Computed values

Ta2VFe3 (R-3m), Mn substituting for V, 1 in 4 by DFT-PBEsol → ΔE_sub 0.24 eV
intermetallic Sc₃Ag₂Ga₄ (C2/m), (110) surface plane, t_film = 11.8 Å by DFT-PBEsol → specific surface energy 1.36 J m-2
B2 YIn, neutral carbon interstitial, 32-atom supercell by DFT-PBEsol → DOS within ~0.4 eV of EF 0.550 states/eV per atom
MgCu₂SiSe₄ (Pmn2₁), iron on the magnesium site, 1/8 substitution by AM05 → M_tot per cell 4 Bohr magnetons, largest on-site spin moment 3.370 Bohr magnetons
Ag₂HgSnS₂Se₂ (P1) by DFT-HSE06 → calculated energy band gap 0.75 eV
intermetallic InSn₂ (I4/mmm), (001) surface plane, t_film = 7.4 Å by TM → E_vac − EF 4.02 eV
intermetallic PtNi₂ (I4₁/amd), (001) surface plane, t_film = 5.5 Å by PBEsol+SOC → total magnetic moment per atom 0.61 μB per atom
H2MnP2O7 (C2/c), Ge substituting for P, 1 in 8 by DFT-PBEsol → M_tot per cell 19 Bohr magnetons, largest on-site spin moment 4.144 Bohr magnetons
intermetallic Fe₄Pt₅ (I4/mmm) by DFT-r2SCAN (remark: doubtful: the cell's symmetry or starting geometry may have kept it from a lower structure) → mean distance to the closest neighbouring atom 2.647 Å, unit cell dimension a 8.019 Å, c 3.976 Å
zirconium titanium hydride (ZrTi₂H₄) (Fd-3m), hafnium on the titanium site, 1/16 substitution by PET-OMat-S+D3(BJ) (machine-learned potential) → ΔE_sub 0.35 eV
B2 VRu (Pm-3m), Mn substituting for V, 25% Mn by DFT-r2SCAN (remark: doubtful: the cells may be in different spin or electronic states, so their differences needn't come from the stated change) → unit cell dimension a 2.993 Å, average distance from the dopant site to its 8 nearest neighbors 2.592 Å, per-atom volume change ΔV/V0 0.682 %
SrLaIr4Ge4 (P4/mmm), neutral Ge vacancy (site 1 of 2), 30-atom cell by DFT-r2SCAN → mean outward relaxation of the nearest neighbours around the defect -0.111 Å, greatest distance moved by any host atom 0.136 Å
intermetallic RuSn₂ (I4/mcm), gold on the tin site, 1/16 substitution by optB88-vdW → DOS within ~0.4 eV of EF 0.653 states/eV per atom
Mo3VS4Se4 (Imm2) by DFT-r2SCAN → DOS within ~0.4 eV of EF 0.292 states/eV per atom
InPbClI₂, nanosheet by sX-LDA → electron affinity χ 3.54 eV
gold gallium antimonide (Au₂GaSb) (I-42d), (110) surface plane, t_film = 8.0 Å by rMS-RPBEl (remark: doubtful: the cells may differ in a second way, such as a distortion that only some of them made, so their differences needn't come from the stated change) → E_vac − EF 4.58 eV
Pb₃ZnSTe₃ (Amm2), (110) surface plane, t_film = 10.3 Å by HSEsol → calculated smallest direct gap 1.580 eV
La2Au3Ag (Fmmm), Cd substituting for Au (site 1 of 2), 1 in 18 by DFT-r2SCAN (remark: doubtful) → ΔE_sub 0.59 eV
cobalt antimonide (Co₂Sb₃) (R-3c), (10-11) surface plane, t_film = 5.2 Å by DFT-r2SCAN → specific surface energy 1.04 J m-2
Ca2RhZn3, (10-10) film, about 9 Å thick (on the ordered crystal's own axes), with Ba for the outermost Ca by mBEEF → calculated energy band gap 0.00 eV
zirconium oxide (Zr₃O), film with its surfaces parallel to the (10-10) planes, approx. thickness 8 Å, S instead of the outermost O by DFT-r2SCAN → E_vac − EF 3.22 eV
intermetallic Ca₂Ir₄Ga₃Sn (P-4m2), neutral vacant iridium site (site 1 of 3), 30 atoms per supercell, pure elements as reference by PET-MAD-S 1.6 (machine-learned potential) → ΔEf 0.76 eV
gallium aluminum antimonide (Ga₅Al₂Sb₇) (P1), neutral vacant antimony site (site 3 of 4), 28 atoms per supercell, pure elements as reference by DFT-PBEsol → ΔEf 2.94 eV
Cu₂GeO₃ (Cc), (010) surface plane, t_film = 15.9 Å by vdW-DF2 (remark: doubtful: it includes the strain energy of another functional's geometry) → specific surface energy 0.78 J m-2
zinc aluminum tin oxide (ZnAl₂SnO₆) (R3) by DSH → calculated widest band gap in the vicinity of the Fermi level 6.060 eV, calculated energy of the lowest unoccupied state relative to the highest occupied state 6.060 eV
titanium vanadium molybdenum carbide (Ti₂VMoC₄) (R3m) by r²SCAN+rVV10 → DOS within ~0.4 eV of EF 0.411 states/eV per atom
La₃Y₆In₉Bi₂Te₁₆ (P1), dopants close together by DFT-HSE06 (remark: doubtful: it includes the strain energy of another functional's geometry) → energy change ΔE on forming the pair from isolated defects 0.035 eV
intermetallic MoCr (Fd-3m), (311) surface plane, t_film = 5.4 Å by mBEEF → E_vac − EF 3.98 eV
Co2NiSi3, (11-20) film, about 8 Å thick ({110} on the underlying cubic axes), with Mn for the outermost Co by DFT-HSE06 → calculated energy band gap 0.00 eV
Pb₂MgCdSn₂Se₆ (C2) by LAK → median photon energy of the optical transitions 3.245 eV
silver fluoride (Ag₅F₆) (C2/m), (010) surface plane, t_film = 4.9 Å by DFT-HSE06 → E_vac − EF 5.84 eV
Sc3AgAl3Ge2 (P31m), neutral Al-on-Sc antisite, 27-atom cell by DFT-r2SCAN → DOS within ~0.4 eV of EF 0.456 states/eV per atom